formula, symmetry, system, functional, remark, result
ordered Ga1.5Al0.5O3, Cm, uniaxial strain ∥ [001]: -1%, LDA, -, volume per atom 10.0 Å³ per atom
ZrVSe4 (zirconium vanadium selenide), Pc, (001) in-plane biaxial strain of -3.6%, r²SCAN, -, net magnetic moment μ 0.18 μB/atom
intermetallic YRu3Al2, P6/mmm, -, r²SCAN, -, density of states within about 0.2 eV of the Fermi energy 1.082 states/eV per atom
ordered KCl0.75Br0.25, R-3m, -, PBE+D3, -, B_0 15 GPa
ordered Hf0.25Zr0.75Se2, R-3m, "[0001], [1-100] shear strain component = +3.6%", r2SCAN+rVV10, -, calculated energy gap 0.00 eV
nickel gallium sulfide (NiGa2S4), C2/m, uniaxial strain ∥ [010]: +1.5%, LDA, -, net magnetic moment μ 0.00 μB/atom
intermetallic FeCo2Mn2, I4/mmm, -, PBE, -, volume per atom 10.7 Å³ per atom
ordered AlTe0.5Se0.5, R3m, -, PBE+D3(BJ), -, volume per atom 27.4 Å³ per atom
Zr2Rh4AlSb (zirconium rhodium aluminum antimonide), R-3m, (0001) in-plane biaxial strain of -1%, PBEsol, -, density of states within about 0.2 eV of the Fermi energy 0.384 states/eV per atom; strain energy E_s 2.750 meV per atom; mean in-plane normal stress in the tension-positive convention -2.780 GPa
Ga6Al2NP7, Pm, -, PBE+D3(BJ), -, conduction-band effective mass 0.15 m0
CdPbAs2 (cadmium lead arsenide), P-4m2, at 2 GPa, PBE, -, minimum optical phonon frequency ω_min at the Γ point (imaginary modes negative) 28.77 cm⁻¹
ordered In0.5Ga0.5N, P3m1, (10-10) in-plane biaxial strain of +2%, GFN1-xTB (tight binding), without LO-TO splitting, top zone-centre optical mode 444 cm⁻¹
Mg3Hg3Se5S, Cm, -, PBE, -, length of lattice vector a 7.479 Å; unit cell dimension b 12.96 Å; c 7.394 Å; theoretical density 5.421 g/cm³; average nearest-neighbour interatomic distance 2.579 Å; β angle of the conventional unit cell 109.7 degrees
ordered CsI0.5Br0.5, Fm-3m, (001) in-plane biaxial strain of +0.8%, PBEsol0, -, calculated energy gap 5.76 eV
Na2VMoO4, C2/m, +1.5% biaxial strain in the (010) plane, PBEsol, doubtful, length of lattice vector a 11.62 Å; unit cell dimension b 2.853 Å; c 5.046 Å; theoretical density 5.151 g/cm³; average nearest-neighbour interatomic distance 2.120 Å; shortest bond length from Mo to its first coordination sphere 2.098 Å
ordered Sn0.5Si0.5O2, P21, -, MACE-MPA-0 (machine-learned potential), -, G_H 29.36 GPa; Young's modulus E in the Hill approximation 67.19 GPa; Voigt-Reuss-Hill Poisson ratio ν_VRH 0.144; longitudinal wave velocity of the polycrystalline aggregate 4.364 km/s; shear sound speed (polycrystalline) 2.814 km/s; elastic-constant Debye temperature T_D 367.0 K